Calculated properties

LDA gives the nonpolar orthorhombic Pbcn polymorph of HfO$_2$ at cation fractions of 12.5% Sc and 12.5% Nb (stress-free, one quasi-random Hf24Sc4Nb4O64 cell) (remark: not checked against measurements) an energy relative to the polar Pca21 phase of 100.7 meV per formula unit.
ωB97M-V//r2SCAN+rVV10 predicts that the reaction O-[C4H12NSi]* + Hf(OtBu)4 → O-Hf(OtBu)3* + [C4H12NSi]OtBu (Hf(OtBu)4 = tetrakis(tert-butoxo)hafnium) at a full inhibitor layer of bis(dimethylamino)dimethylsilane (bound by SiMe2(NMe2)2 + H* → SiC4H12N* + C2H7N; 2.1 per nm²), less one molecule per cell, on amorphous SiO$_2$ with 4.1×10¹⁴ OH/cm² (1.45 nm² cell) (remark: not checked against measurements; crowded by its periodic images; from a constrained structure, not a true saddle; one patch of a glass that a learned potential made; the reference layer relaxed to a lower form; the slab has a lower form) has an activation barrier (from the adsorbed state) of 1.76 eV.
RPBE ΔSCF on r2SCAN+rVV10 geometries predicts that a surface Co atom (bonded to 9 Co, and to C and Pt of the adsorbate; 0.2 Å above the adsorbate-free surface's top heavy atom; one of 2 alike) beside reacted Pt(MeCp)Me3 (split into C7H10Pt (on Co) and 2 × CH3 (on Co)) on bare Co(0001) (coverage 1.19 per nm²) (remark: its lab check passed, but had no case like this; other products may be lower; about the mean of a spin-split line) has a core-level Co 2p3/2 binding-energy shift (relative to the substrate's own line) of -0.16 eV.
HSE06 on r2SCAN geometries predicts that an O atom (bonded to 2 In, 1 Ga and 1 Zn; 3.54 Å from the defect) at an O vacancy holding one H (charge -1; as H on metal; the missing O was bonded to 2 In and 1 Zn; nearest metals In at 2.0 Å, In at 2.1 Å, Zn at 2.4 Å, Ga at 2.8 Å and Ga at 2.9 Å) in amorphous form of InGaZnO$_4$ (remark: such values missed their lab check; a learned potential made the glass; metals trap two of the electrons, and in HSE06 such forms are almost never as stable as charge +1) has a quadrupole coupling C_Q of ¹⁷O of -3.09 MHz.
r2SCAN with semicore states gives an O atom (bonded to 2 In and 1 Zn at 1.94 to 2.13 Å) in amorphous 3:1:2 indium-gallium-zinc oxide (defect-free, quenched sample 7) (remark: such values missed their lab check; a learned potential made the glass) a quadrupole coupling C_Q of ¹⁷O of -2.23 MHz.
scalar-relativistic ωB97M-V gives an isolated pair of neutral W and Tl atoms (lowest electronic state found, relative to the separate atoms) (remark: not checked against measurements) an interaction energy (1 Å apart) of 339.1 eV and an interaction energy (1.1 Å apart) of 216.1 eV.
r2SCAN with a full core hole predicts that an O atom (neighbours Zn at 2.00 Å (which has 4 O), In at 2.17 Å (5 O), In at 2.27 Å (5 O), In at 2.28 Å (5 O); 2.82 Å from the defect) at an O vacancy (charge +2; the missing O was bonded to 1 In, 1 Ga and 2 Zn; nearest metals Zn at 1.8 Å, In at 2.3 Å, Zn at 2.5 Å, Zn at 3.0 Å and Ga at 3.1 Å) in amorphous 1:1:2 indium-gallium-zinc oxide (1 eV broadening, energy scale calibrated to ZnO's measured peak) (remark: not checked against measurements; a learned potential made the glass; includes a lasting rearrangement of the glass) has a peak cross-section of the O K-edge absorption (1st of 2 peaks) of 0.93 Mb and a peak cross-section of the O K-edge absorption (2nd of 2 peaks) of 0.74 Mb.
rev-vdW-DF2 predicts that a 5-layer stack of WSe2 in AbA BcB AbA BaB AcA stacking (sites lettered from the bottom, anions in capitals) (remark: not checked against measurements) has a mean electrostatic potential at layer 2's atoms minus layer 1's (from the bottom) of -40.8 mV, a mean electrostatic potential at layer 3's atoms minus layer 2's (from the bottom) of 50.6 mV, a mean electrostatic potential at layer 4's atoms minus layer 3's (from the bottom) of -0.1 mV and a mean electrostatic potential at layer 5's atoms minus layer 4's (from the bottom) of -61.1 mV.
r2SCAN+rVV10 with PBEsol's Born charges and ε∞ predicts that anatase TiO2 with 1 Si for Ti in 8 formula units ((101) film at +2% biaxial strain, space group Cm, the ideal anatase cell's axes, single domain at 0 K and fixed strain) (remark: this method missed its lab check; r2SCAN+rVV10 missed a lab check of how strain shifts anatase's soft mode) has a polarization induced by 1 MV/cm (normal to the film, in the softer sense) of 3.04 μC/cm² and an energy density stored at 1 MV/cm (normal to the film, in the softer sense) of 1.51 J/cm³.
LDA predicts that Ce-substituted Pca2₁ Hf$_{0.5}$Zr$_{0.5}$O$_2$, 6.25% of cation sites ((001) film at -2% biaxial strain, one quasi-random Hf15Zr15Ce2O64 cell, uniform polarization reversal with oxygen crossing the cation planes, through Pbcm) (remark: the same calculation in r2SCAN+rVV10 missed its lab check; real films switch at far lower fields) has an intrinsic coercive field from the path's steepest slope (forward) of 19.4 MV/cm and an intrinsic coercive field from the path's steepest slope (backward) of 19.4 MV/cm.
r2SCAN+rVV10 gives a C atom (in C4H12NSi; bonded to 2 H, N and C; one of 2 alike) of the adsorbed product of the step O-H* + SiH2(NEt2)2 → O-SiH2(NEt2)* + HNEt2 on hydroxylated α-Al2O3(0001), with 15.3 bridging OH per nm² (coverage 0.73 per nm²) (remark: the product may have lower forms) a shortest bond length C-H of 1.09 Å, a longest bond length C-H of 1.10 Å, a bond length C-N of 1.47 Å, a bond length C-C of 1.52 Å and a height above the adsorbate-free surface's top heavy atom of 3.1 Å.
HSE06 predicts that an In atom (bonded to 5 O at 2.06 to 2.25 Å; 2.7 Å from the defect's centre; 0.3 Å into the amorphous InGaZnO4 from the interface) at an O vacancy with added H (charge +3; 0.4 Å into the amorphous InGaZnO4 from the interface) in a stack of a-SiO$_2$ on a-InGaZnO$_4$ (model 2) (remark: one small model of the interface; includes a wider rearrangement of the stack; atoms move off their sites; the passivant doesn't stay bonded at the defect) has an intrinsic-atomic-orbital (IAO) charge of In (ground state) of 1.25 e.
DD-RSH-CAM gives an As$_{\mathrm{F}}$ center in cubic CaF$_2$ (space group Fm-3m) (remark: a further charge may be stable) a lowest stable charge of -2 e.
r2SCAN with HSE06 band edges gives a W$_{\mathrm{In}}$ center in monoclinic ordered In$_{0.125}$Al$_{0.875}$N (space group Cm) (an ordered alloy) (remark: a charge may not be stable) a lowest stable charge of -1 e.
ωB97M-V//ωB97X-D3(BJ) gives gaseous InCl(OEt) (name: chloro(ethoxo)indium) (remark: not checked against measurements; the ion is at best metastable) an adiabatic ionization energy of 7.53 eV.
r2SCAN with semicore states gives an O atom (bonded to 1 In, 1 Ga and 1 Zn at 1.82 to 2.10 Å) in amorphous 2:1:2 indium-gallium-zinc oxide (defect-free, quenched sample 1) (remark: such values missed their lab check; a learned potential made the glass) a quadrupole coupling C_Q of ¹⁷O of 3.99 MHz.
r2SCAN-D4/SMD//B3LYP-D4 with no outer waters predicts that the aqueous conversion of [Si(H2SiO4)(H3SiO4)(OH)2]⁻ (tetrahedral, singlet, ligand bound by 2 O, protonated at O ×5) to [Si(H3SiO4)2(OH)3]⁻ (trigonal bipyramidal, singlet, ligand bound by 2 O, protonated at O ×6) (balanced by liquid water; ligand, in any protonation state: silicate) (remark: not checked against measurements) has a standard Gibbs energy change at 25 °C of 35.1 kJ/mol.
ωB97M-V/SMD//B3LYP-D4 with 12 explicit outer waters predicts that [Sn(C$_5$H$_7$O$_2$)(H$_2$O)$_2$]⁺(aq) (seesaw, singlet, ligand bound by 2 carbonyl O; ligand, in any protonation state: acetylacetonate) has a total intrinsic atomic orbital charge on the outer waters of 0.18 e.
scalar-relativistic r2SCAN gives a pair of neutral Cu and Ir atoms in vacuum (lowest electronic state found, classical scattering by the repulsive part of the potential, Cu striking Ir at rest, by laboratory energy) (remark: not checked against measurements) a nuclear stopping cross section (at 133 eV) of 211 eV Å², a nuclear stopping cross section (at 399 eV) of 415 eV Å², a nuclear stopping cross section (at 1331 eV) of 802 eV Å² and a nuclear stopping cross section (at 3992 eV) of 1360 eV Å².
r2SCAN+rVV10 on rescaled rev-vdW-DF2 geometries predicts that C in place of one Si atom 0.3 Å below the Si-terminated C49-TiSi2(021) surface (axes a < c < b, C relaxes off the site) (remark: the same calculation in rev-vdW-DF2 missed its lab check on pure metals; the real surface would probably be partly covered by its own adatoms) has a substitution energy (C taken from gaseous CH4 minus 2 H2, Si returned to solid Si) of 3.00 eV and a segregation energy (from the like site 5.1 Å deep, negative if this site is favored) of -1.38 eV.
r2SCAN + Landauer transport gives interstitial B at the Σ5 (210)[001] symmetric tilt grain boundary in L12 Al3Sc (0.89 solute atoms per nm²) (remark: this method missed its lab check on pure metals' clean boundaries; may not be converged) a specific resistance added to the clean boundary's of 0.21 fΩ m², a specific resistance of 1.75 fΩ m², a mean electron reflection probability of 50.1 % and a Landauer conductance per area of 0.2872 ×10¹⁵ S/m².
PBE0-D3(BJ) gives gaseous LaCp2(iPr) a shortest La-C distance (centre to ligand) of 2.474 Å, a longest La-C distance (centre to ligand) of 2.843 Å, an intrinsic atomic orbital charge on the central La of 1.05 e and a Bader charge on the central La of 1.81 e.
rev-vdW-DF2 gives the reaction Al(C2H5)2(CH3O)* → Al(C2H5)(CH3O)* + C2H5* on Al-terminated Al3Ta(110) (remark: this method missed its lab check; an earlier saddle may be higher; no saddle, and the path may rise further; the top lies below the separated reactants or products) an energy of the proposed path's top above the adsorbed reactant of -0.04 eV and an energy of the proposed path's top relative to the gas-phase reactant of -2.19 eV.
r2SCAN+rVV10 gives F/Mo(100) with 5.1 F atoms nm⁻² adsorbed on the originally clean surface (0.79 nm² cell) (remark: r2SCAN+rVV10's magnetism here may be an artefact; this method missed its lab check on level shifts) a work function of 4.69 eV and a change in work function from the unmodified surface of 0.54 eV.